With r2SCAN, we obtain for BePt on top of a-ZrO₂ (remark: a learned potential made the glass) a work function of the parted electrode of 4.27 eV and a unrelaxed work of separation of 2.63 J/m². With r2SCAN, we obtain for Sr₃Si on top of a-HfO₂ (remark: a learned potential made the glass) a work function of the parted electrode of 2.70 eV. With r2SCAN, we obtain for Sr on top of a-HfO₂ (remark: a learned potential made the glass) a work function of the parted electrode of 2.54 eV. Calculations on Ba on top of a-Al₂O₃ with r2SCAN (remark: a learned potential made the glass) yield a work function of the parted electrode of 2.33 eV. Calculations on AlCa on top of a-Al₂O₃ with r2SCAN (remark: a learned potential made the glass) yield a work function of the parted electrode of 2.70 eV and a unrelaxed work of separation of 2.18 J/m². With r2SCAN, we obtain for BaTa on amorphous Al2O3 (remark: a learned potential made the glass) a work function of the parted electrode of 2.32 eV and a unrelaxed work of separation of 2.15 J/m². Calculations on IrPt on amorphous Al2O3 with r2SCAN (remark: a learned potential made the glass) yield a work function of the parted electrode of 5.32 eV and a unrelaxed work of separation of 1.28 J/m². With r2SCAN, we obtain for Mg₃Ca on top of a-Al₂O₃ (remark: a learned potential made the glass) a work function of the parted electrode of 2.92 eV. With r2SCAN, we obtain for Rh on top of a-ZrO₂ (remark: a learned potential made the glass) a work function of the parted electrode of 4.78 eV and a unrelaxed work of separation of 1.79 J/m². With r2SCAN, we obtain for AlBa on amorphous Al2O3 (remark: a learned potential made the glass) a work function of the parted electrode of 2.28 eV and a unrelaxed work of separation of 1.75 J/m².